| compound | space group | case | functional | remark | result |
|---|---|---|---|---|---|
| Co2 Ru1 | P-3m1, No. 164 | - | PBEsol | not the ground state | near-Fermi-level density of states (DOS, window half-width ≈ 0.2 eV) 1.435 states/eV per atom; avg. Fermi velocity vF 3.292 10⁵ m/s; spin polarization around the Fermi energy -23.32 %; maximum local spin moment 1.337 μB |
| MgSc7 | P-6m2 | -1.2% biaxial strain in the (0001) plane | PBE | - | near-Fermi-level density of states (DOS, window half-width ≈ 0.2 eV) 1.882 states/eV per atom |
| IrIn | Pm-3m | +1% biaxial strain in the (001) plane | AM05 | - | near-Fermi-level density of states (DOS, window half-width ≈ 0.2 eV) 0.539 states/eV per atom; avg. Fermi velocity vF 3.507 10⁵ m/s; energy difference ΔE with respect to the unstrained lattice -1.647 meV atom⁻¹; average in-plane normal stress (+ tensile, − compressive) -0.267 GPa |
| C1 Mo2 N3 Nb2 | P3m1, No. 156 | - | r²SCAN | - | near-Fermi-level density of states (DOS, window half-width ≈ 0.2 eV) 0.301 states/eV per atom |
| Fe1 H2 Ti1 | Cmmm, No. 65 | initialized in the P2/m phase | PBE | not the ground state | near-Fermi-level density of states (DOS, window half-width ≈ 0.2 eV) 0.673 states/eV per atom; spin polarization around the Fermi energy -8.18 %; maximum local spin moment 0.456 μB; ΔE relative to Cmmm 0.05 meV atom⁻¹ |
| AgCuF2 | P4/mmm | - | PBE | doubtful | near-Fermi-level density of states (DOS, window half-width ≈ 0.2 eV) 0.419 states/eV per atom |
| Al1 Cu2 Ni1 | P2/m, No. 10 | - | MS2 | - | near-Fermi-level density of states (DOS, window half-width ≈ 0.2 eV) 0.449 states/eV per atom; avg. Fermi velocity vF 5.313 10⁵ m/s |
| Hf1 Sn1 Te6 Zr1 | P3m1, No. 156 | - | rev-vdW-DF2 | - | near-Fermi-level density of states (DOS, window half-width ≈ 0.2 eV) 0.330 states/eV per atom |
| Ge1 Ni1 S1 Te1 | R3m, No. 160 | using the SnGeSTe cell parameters | PBEsol | - | near-Fermi-level density of states (DOS, window half-width ≈ 0.2 eV) 1.011 states/eV per atom; avg. Fermi velocity vF 2.362 10⁵ m/s |
| Ni1 Pt1 Si2 | Pmn21, No. 31 | - | TPSS | - | near-Fermi-level density of states (DOS, window half-width ≈ 0.2 eV) 0.270 states/eV per atom |
| ordered Zr0.5Ti0.5Cl3 | P-31m, No. 162 | - | LDA | - | near-Fermi-level density of states (DOS, window half-width ≈ 0.2 eV) 0.556 states/eV per atom; spin polarization around the Fermi energy 78.05 %; maximum local spin moment 0.422 μB |
| C3 Ge5 | Cm, No. 8 | under biaxial strain of -1.5% in the (001) plane | GFN1-xTB (tight binding) | - | near-Fermi-level density of states (DOS, window half-width ≈ 0.2 eV) 0.173 states/eV per atom; energy difference ΔE with respect to the unstrained lattice 2.735 meV atom⁻¹; average in-plane normal stress (+ tensile, − compressive) -1.391 GPa |
| Bi1 Mn1 Sn1 | Fmmm, No. 69 | under biaxial strain of -1.5% in the (010) plane | PBE | - | near-Fermi-level density of states (DOS, window half-width ≈ 0.2 eV) 0.604 states/eV per atom; spin polarization around the Fermi energy -15.86 %; maximum local spin moment 3.150 μB; energy difference ΔE with respect to the unstrained lattice 3.818 meV atom⁻¹; average in-plane normal stress (+ tensile, − compressive) -1.664 GPa |
| Be1 Cd1 F1 N1 | P3m1, No. 156 | at 5 gigapascals | LDA | - | near-Fermi-level density of states (DOS, window half-width ≈ 0.2 eV) 0.209 states/eV per atom; avg. Fermi velocity vF 1.879 10⁵ m/s |
| As2 Cl2 Sb1 Ta1 | P3m1, No. 156 | at 4 gigapascals | LDA | - | near-Fermi-level density of states (DOS, window half-width ≈ 0.2 eV) 0.745 states/eV per atom |
| Cu1 Ge2 O5 Sn1 | P3m1, No. 156 | - | rev-vdW-DF2 | - | near-Fermi-level density of states (DOS, window half-width ≈ 0.2 eV) 0.259 states/eV per atom |